Simulation summary

| Compound | System | Theory | Remark | Log10 of the uptake rate on RuO2(110) over that on HfO2 (150 °C) | Log10 of the uptake rate on RuO2(110) over that on HfO2 (250 °C) | Log10 of the uptake rate on RuO2(110) over that on HfO2 (350 °C) |
|---|---|---|---|---|---|---|
| bare (110) face of RuO2 vs. amorphous HfO2 with 6.7 OH per nm² | initial uptake of tetrakis(dimethylamido)hafnium with no inhibitor, precursor pressure of 10 Pa | transition-state theory on optB88-vdW//r2SCAN+rVV10 (no better than guessing on published processes) | r2SCAN+rVV10 missed its lab check on sticking probabilities; first steps on ideal surfaces, not a film's selectivity; one patch of a glass that a learned potential made; this approach missed its lab check on selectivity; uptake on RuO2(110) may be too high | 0.0 | 0.0 | 0.0 |